First-principles data

Formula  Symmetry  Case  Theory  Remark  E_f [eV]
trigonal Ba3FeTa2O9  P-3m1  neutral O vacancy defect (Vac_{O}) (next to 2 Ta), 30-atom cell, from the pure elements  PBEsol  -  6.24
tetragonal Rh2CoAl4  P4/mmm  neutral Al-on-Co antisite defect (Al_{Co}), 28-atom cell, from the pure elements  MS1  doubtful: it includes the strain energy of another functional's geometry  1.40
hexagonal Pd6InSb  P-6m2  neutral Pd vacancy defect (Vac_{Pd}) (site 1 of 2), 24-atom cell, from the pure elements  rev-vdW-DF2  doubtful: it includes the strain energy of another functional's geometry  0.84
Mo2SiGe3  Cm  neutral Ge vacancy (next to 5 Ge and 5 Mo), 36-atom cell, from the pure elements  PBEsol  -  2.06